| crystal | system | method | remark | result |
|---|---|---|---|---|
| uncovered (111) face of platinum | C atom (in CH3; bonded to 3 H, and to Pt of the surface; one of 2 alike) of reacted AlMe3 (split into CH3Al (on Pt) and 2 × CH3 (on Pt)), coverage = 0.94/nm2 | r²SCAN+rVV10 | other products may be lower | bond distance R(C–H) 1.09 Å; adsorbate–substrate bond distance d(C–Pt) 2.06 Å; height relative to the topmost heavy atom of the surface before adsorption 2.3 Å |
| bare (-111) surface of monoclinic ZrO2 | C atom (in C3H7O; bonded to H, O and 2 C) of reacted Ti(OiPr)4 (split into C9H21O3Ti (on O and Zr) and C3H7O (on Zr)), coverage = 0.56/nm2 | r²SCAN+rVV10 | other products may be lower | bond distance R(C–H) 1.10 Å; bond distance R(C–O) 1.41 Å; internuclear distance of the carbon-carbon bond 1.52 Å; height relative to the topmost heavy atom of the surface before adsorption 2.4 Å |